[r²SCAN] SnGeSi2 in #122: refractive indices for light polarised (across c) = 3.777, refractive indices for light polarised (along c) = 3.762